Simulation summary

formula & symmetry & case & functional & calculated minimum direct energy gap [eV] \\
\hline
hexabromodisilane (SiBr3) & R-3 & - & HSE06+D3 & 5.365 \\
RbNaZnO2 & C2/c & - & PBEsol+D3(BJ) & 2.027 \\
Cd3ZnS3Te & P3m1 & +3% biaxial strain in the (0001) plane & r2SCAN meta-GGA & 0.347 \\
BaAlGaB2O7 & R3 & uniaxial [11-20] strain of -1.2% & r2SCAN meta-GGA & 5.007 \\
Sb4Se4TeS & P2/m & ε_biax = -0.5% in the (001) plane & HISS & 0.559 \\
AuRhO2 & R-3m & - & mBJ & 1.909 \\
HfSi2GeO8 & Cmmm & - & HSE06 hybrid DFT & 5.114 \\
SnSiO4 & I-4 & - & DD-RSH-CAM & 8.371 \\